Simulation summary

r2SCAN (Freysoldt) run on threefold-coordinated oxygen vacancy in polar HfO2 at Δμ(O) = −4.5 eV finished: depth of the first electron = 2.23 eV, relaxation energy of the first electron = 1.04 eV, correlation energy U = 0.528 eV, binding energy = 0.000 eV